| compound | method | remark | result |
|---|---|---|---|
| Fm-3m Al(100)/I4/mmm Ca2ZnN2(001) stack | r2SCAN+rVV10 | this method failed a lab check: work of separation | work of separation 1.15 J/m² |
| Fm-3m Cu(100)/Pm-3m K3OI(100) stack, fit 2 | r2SCAN+rVV10 | this method failed a lab check: work of separation | work of separation 1.05 J/m² |
| Im-3m Na(100)/I4/mcm Mo2B(211) stack | r2SCAN+rVV10 | - | work of separation 1.33 J/m²; shortest distance across 2.56 Å; contact potential -2.14 eV |
| P63/mmc SrCuAs(10-12)/F-43m InP(110) stack | r2SCAN+rVV10 | - | work of separation 1.33 J/m²; shortest distance across 2.43 Å; interface dipole -1.22 eV |
| P-3m1 SrMg2Bi2(0001) on R-3m Sb2Te3(0001) | r2SCAN+rVV10 | - | work of separation 0.420 J/m²; shortest distance across 3.00 Å; interface dipole -0.168 eV |
| P6/mmm TaB2(10-12) on Fm-3m TiC(100) | r2SCAN+rVV10 | - | work of separation 3.89 J/m²; shortest distance across 1.68 Å; contact potential -0.502 eV |
| Pm-3m LaPd3(100)/Im-3m Ta(100) stack | r2SCAN+rVV10 | - | work of separation 4.79 J/m²; shortest distance across 2.57 Å; contact potential 0.877 eV |
| P2/c MgWO4(010) on P63/mmc BaNiO3(11-20) | r2SCAN+rVV10 | - | work of separation 1.15 J/m²; shortest distance across 2.10 Å; interface dipole 0.747 eV |
| Cd(0001)–Mo2C(101) interface | r2SCAN+rVV10 | - | work of separation 2.13 J/m²; work of adhesion (at most twice the metal's surface energy) 0.919 J/m²; contact angle 0 degrees; spacing 1.98 Å |
| Pnma Ru2Si(001) on P21/c La2Si2O7(011) | r2SCAN+rVV10 | this method failed a lab check: work of separation | work of separation 0.956 J/m² |
| P-6m2 ZrTe(10-10) on Fm-3m NbN(100) | r2SCAN+rVV10 | - | work of separation 0.876 J/m²; shortest distance across 3.00 Å; contact potential 1.40 eV |
| R3m BaTiO3(11-20)/I4/mmm Ba2ZrO4(001) stack | r2SCAN+rVV10 | - | work of separation 0.629 J/m²; shortest distance across 2.63 Å; interface dipole 0.967 eV |